ordered Sr0.75Ca0.25F2 in I4/mmm, no. 139 / r2SCAN meta-GGA / Fröhlich α (electrons): 3.86 / Eb (electron polaron): 205 meV / effective mass of the electron polaron: 1.3 m_e / mean longitudinal optical phonon energy: 50 meV
Pr3WO6(BO3) in P63, no. 173 / r2SCAN meta-GGA / Fröhlich α (electrons): 4.75 / Eb (electron polaron): 328 meV / effective mass of the electron polaron: 13 m_e / mean longitudinal optical phonon energy: 64 meV
BaSrAuP in F-43m / r2SCAN+rVV10 and r2SCAN / Fröhlich α (electrons): 0.354 / Eb (electron polaron): 9.6 meV / effective mass of the electron polaron: 0.18 m_e / mean longitudinal optical phonon energy: 27 meV
K2P3 in Fmmm, no. 69 / r2SCAN+rVV10 and r2SCAN / Fröhlich α (electrons): 1.63 / Eb (electron polaron): 36 meV / effective mass of the electron polaron: 0.84 m_e / hole polaron coupling constant (Froehlich alpha): 1.68 / binding energy of the hole polaron: 37 meV / polaron-renormalized hole effective mass: 0.98 m_e
SrMg2ZnF8 in Cmmm, no. 65 / r2SCAN meta-GGA / Fröhlich α (electrons): 5.32 / Eb (electron polaron): 239 meV / effective mass of the electron polaron: 2.5 m_e / mean longitudinal optical phonon energy: 42 meV
SrScS2F in P4/mmm, no. 123 / r2SCAN meta-GGA / Fröhlich α (electrons): 2.25 / Eb (electron polaron): 87 meV / effective mass of the electron polaron: 0.68 m_e / hole polaron coupling constant (Froehlich alpha): 2.52 / binding energy of the hole polaron: 98 meV / polaron-renormalized hole effective mass: 0.95 m_e
Nd3WO6(BO3) in P63, no. 173 / r2SCAN meta-GGA / Fröhlich α (electrons): 4.64 / Eb (electron polaron): 323 meV / effective mass of the electron polaron: 12 m_e / mean longitudinal optical phonon energy: 65 meV
SrZrGe2O7 in C2, no. 5 / r2SCAN meta-GGA / Fröhlich α (electrons): 2.38 / Eb (electron polaron): 147 meV / effective mass of the electron polaron: 0.80 m_e / hole polaron coupling constant (Froehlich alpha): 5.97 / mean longitudinal optical phonon energy: 60 meV